Computed values

Within LDA, PdFePt2Ni4 (Pmmm) is found to have a ρ of 13.63 g/cm³, a mean distance to the closest neighbouring atom of 2.511 Å, an a-axis length of 3.560 Å, a length of lattice vector b of 3.676 Å, a lattice parameter c of 7.330 Å and an average nearest-neighbor distance at the 12-coordinate Pd site of 2.610 Å.